First-principles data

When the (100) surface plane of Pd₂PuSi₂ (I4/mmm) (slab thickness = 8.1 Å) is calculated with PBEsol+SOC (remark: not the ground state), the net moment is 1.02 μB per atom.
When a thin (0001)-oriented layer of Co₃Ti (roughly 8 angstroms thick) is calculated with r2SCAN (remark: doubtful), the net moment is 0.77 μB per atom.
We ran r2SCAN+rVV10 on the (101̄0) surface plane of CrI₆LiRb₂ (P3̄m1) (slab thickness = 13.6 Å) and found that its net moment is 0.30 μB per atom.
We ran HSE06 on the (110) surface plane of Ni₄Rh (I4/mmm) (slab thickness = 7.2 Å) (remark: doubtful: the run may have ended in a false, metastable or unconverged electronic or spin state) and found that its net moment is 0.91 μB per atom.
We ran HSE06 on the (100) surface of YFe2BSi (I4mm) (7.4 Å film) and found that its net moment is 0.99 μB per atom.
We ran r2SCAN on the (112̄0) surface plane of Al₅Co₂ (R3̄m) (slab thickness = 6.9 Å) and found that its net moment is 0.36 μB per atom.
We ran PBEsol on the (100) surface plane of Cu₂NiO₃ (Pmmn) (slab thickness = 3.9 Å) (remark: not the ground state) and found that its net moment is 0.32 μB per atom.
We ran AM05 on the (110) surface plane of CoCuNiTi (P4mm) (slab thickness = 4.2 Å) (remark: doubtful) and found that its net moment is 0.00 μB per atom.
We ran LDA on the (112̄0) surface plane of CoGePt (P3m1) (slab thickness = 8.1 Å) and found that its net moment is 0.37 μB per atom.
When the (110) surface plane of CoPd₃ (P4/mmm) (slab thickness = 3.8 Å) is calculated with HSE12s, the net moment is 0.87 μB per atom.
We ran PBEsol+U on the (010) surface of Sc2MnNiO6 (P21/c) (5.3 Å film) (remark: not the ground state) and found that its net moment is 0.50 μB per atom.
When CaCdFe₂Ge₄O₁₂ (C2) is calculated with PBEsol, the net moment is 0.41 μB per atom.
When Br₅Cs₂Ni (I4mm) is calculated with HSE06, the net moment is 0.12 μB per atom.
We ran vdW-DF on the (010) surface plane of wolframite NiO₄W (slab thickness = 16.9 Å) (remark: not the ground state) and found that its net moment is 0.33 μB per atom.
We ran PBEsol on the (110) surface of Zr2MnRh (P4/mmm) (9.0 Å film) and found that its net moment is 0.26 μB per atom.
We ran r2SCAN on the (001) surface plane of F₆FeY (Fm3̄m) (slab thickness = 8.2 Å) and found that its net moment is 0.62 μB per atom.